Computed values

Formula & Symmetry & Case & Theory & Workfunction [eV] \\
\hline
PtNb$_{2}$S$_{6}$ & - & neutral $\mathrm{Vac_{Nb}}$ defect in a sheet, 27-atom cell & WC & 5.2 \\
Ir8Pt & I4/mmm & (100) surface, 8.1 Å film & hybrid DFT (HSE06) & 4.7 \\
CoSe & - & S substituting for Se in a sheet, 1 in 18 & DFT (r2SCAN) & 4.5 \\
tetragonal TiAu$_{3}$Zn$_{2}$ (110) & P4/mmm, #123 & 10.8 Å film & DFT (LDA) & 4.9 \\